DFT results

freestanding (010)-oriented film of θ-phase Al$_{2}$O$_{3}$ (C2/m, 5 cation layers thick), indexed on a 11.8 × 2.9 × 5.6 Å cell, bare by PBEsol on r2SCAN+rVV10 geometries (remark: not checked against measurements) => energy of the crystal that it was cut from relative to the bulk α (corundum, R-3c) phase 94.7 meV per cation